Simulation summary

A complex of C on the O site and an O-site vacancy (C_O–V_O) in monoclinic ZrO2 (P21/c, No. 14) (defect charge 0, O sites with CN = 3 (host O–Zr 2.05–2.16 Å) and CN = 4 (host O–Zr 2.15–2.27 Å)) was studied in r2SCAN, where its Bader charge of Zr (one atom 3.2 Å from the defect's centre) equals 2.55 e, its Bader charge of Zr (one atom 3.3 Å from the defect's centre) equals 2.59 e, its Bader charge of O (one atom 3.3 Å from the defect's centre) equals -1.35 e, its Bader charge of O (one atom 3.4 Å from the defect's centre) equals -1.31 e, its Bader charge of O (one atom 4.0 Å from the defect's centre) equals -1.36 e and its Bader charge of O (one atom 4.8 Å from the defect's centre) equals -1.30 e.